monoclinic SrBi$_{2}$O$_{4}$ (100) on cubic Cu$_{3}$TaS$_{4}$ (110) by r2SCAN+rVV10 => ideal work of separation 0.507 J/m², shortest nearest-neighbor distance across the interface 1.96 angstrom, interfacial dipole shift -1.26 eV
orthorhombic RuAs$_{2}$ (010)/tetragonal CuInSe$_{2}$ (103) heterojunction by r2SCAN+rVV10 with HSE06 band edges => valence band lineup (film measured from the substrate) -0.366 eV, conduction band lineup (film measured from the substrate) -0.109 eV
hexagonal VB$_{2}$ (10$\bar{1}$2) on cubic CdTe (110) by r2SCAN+rVV10 (remark: this method failed a lab check: work of separation) => ideal work of separation 1.50 J/m²
InAsSb (Sb content 25%)/AlGaSb (Al content 18.75%) interface, coherently strained to (001)-oriented GaSb by HSE06 with spin–orbit coupling => conduction band lineup (second layer measured from the first layer) 0.965 eV, valence band lineup (first layer measured from the second layer) -0.224 eV, theoretical band gap E$_{g}$ of the first layer 0.0587 eV, theoretical band gap E$_{g}$ of the second layer 0.800 eV